Simulation summary

compound  theory  remark  segregation energy from the same defect in bulk TiN (negative if bound) [eV]
diffusion of the pair of substitutional O and a vacancy on N sites along the Σ3 (111)[1-10] symmetric tilt grain boundary in rock-salt TiN  DFT (PBEsol)  not checked against measurements  -0.17